Calculations on Fe7PtNi6 (P4/mmm, No. 123) with DFT-PBEsol yield a ΔEf of -0.05 eV per atom.
With DFT (LDA), we obtain for Zn3Ta2O8 (C2/c, No. 15) (remark: doubtful: it includes the strain energy of another functional's geometry) a ΔEf of -2.52 eV per atom.
Calculations on CsKUBr6 (F-43m) with DFT-PBEsol yield a ΔEf of -1.65 eV per atom.
Calculations on LaYAsSb (R3m, No. 160) with AM05 (remark: doubtful: it includes the strain energy of another functional's geometry) yield a ΔEf of -1.37 eV per atom.
With DFT (LDA), we obtain for MnW3B8 (Pm) (remark: doubtful: it includes the strain energy of another functional's geometry) a ΔEf of -0.33 eV per atom.
Calculations on In5Ga2P6As (Cm, No. 8) with DFT-r2SCAN yield a ΔEf of -0.40 eV per atom.
With DFT-HSE06, we obtain for CuZnAs (P-3m1, No. 164) (remark: doubtful: it includes the strain energy of another functional's geometry) a ΔEf of -0.05 eV per atom.
Calculations on Pt5P2 (C2/c, No. 15) with PET-OMAD-S (machine-learned potential) yield a ΔEf of -0.42 eV per atom.
Calculations on Sc4HfNi5 (P4/mmm, No. 123) with DFT-PBEsol yield a ΔEf of -0.49 eV per atom.
With MACE-MPA-0 (machine-learned potential), we obtain for Ba6PdAg5 (Cmmm, No. 65) a ΔEf of -0.28 eV per atom.
With vdW-DF3-opt1, we obtain for Cs2PtH4 (P42/mnm, No. 136) (remark: doubtful: it includes the strain energy of another functional's geometry) a ΔEf of -0.46 eV per atom.
Calculations on CuIr2Al4 (P4/mmm) with PET-OMat-S (machine-learned potential) yield a ΔEf of -0.60 eV per atom.
Calculations on an ultrathin sheet of CaPb2O2Cl2 (C2/m, No. 12) (1-layer) with rVV10 yield a ΔEf of -1.84 eV per atom.
Calculations on Cs2NaAs (P63/mmc, No. 194) with DFT-r2SCAN yield a ΔEf of -0.47 eV per atom.
Calculations on Ag4AlGa3Te8 (P1, No. 1) with DFT-HSE06 yield a ΔEf of -0.37 eV per atom.
With DFT-HSE06, we obtain for Sn2MnTe4 (C2/m, No. 12) (remark: doubtful: it includes the strain energy of another functional's geometry) a ΔEf of -0.25 eV per atom.
With DFT-HSE06, we obtain for Ag2Cd4InGaSe8 (Amm2, No. 38) a ΔEf of -0.66 eV per atom.
With PET-OMat-S+D3(BJ) (machine-learned potential), we obtain for ordered Al2Se0.5S2.5 (Cm, No. 8) a ΔEf of -1.10 eV per atom.
Calculations on Cs3CrF6 (Fm-3m, No. 225) with DFT-HSE06 yield a ΔEf of -3.00 eV per atom.
With DFT-PBEsol, we obtain for RbCrSe2 (P-3m1, No. 164) a ΔEf of -0.76 eV per atom.
Calculations on Zr3Pd5 (P4/mmm) with DFT-HSE06 (remark: doubtful: it includes the strain energy of another functional's geometry) yield a ΔEf of -0.91 eV per atom.
With DFT-PBEsol, we obtain for Hf3NbPt4Ge4 (Pm) a ΔEf of -0.87 eV per atom.
With DFT-PBEsol, we obtain for WSiO4 (I41md, No. 109) a ΔEf of -2.20 eV per atom.
Calculations on ZnSnO3 (R3m) with optPBE-vdW yield a ΔEf of -1.56 eV per atom.